DFT results

- ZrCpCl2 adsorbed on Si-terminated ZrSi2(021) (axes c < a < b): rev-vdW-DF2 minimum bond length from adsorbed-species zirconium to surface silicon 2.73 Å, nearest-neighbor distance from adsorbate Zr to surface Zr 3.56 Å, minimum bond length from adsorbed-species chlorine to surface zirconium 2.68 Å, maximum Zr–C bond distance in the adsorbate 2.51 Å, d_C–C of the adsorbed species 1.42 Å, internal Zr-Cl bond length of the adsorbate 2.55 Å